First-principles data

Q: What does rVV10 give for zirconium silver germanide (Zr3Ag4Ge2) in P-62m, #189 ((0001) in-plane biaxial strain of -3%)?
A: The calculated band gap is 0.00 eV.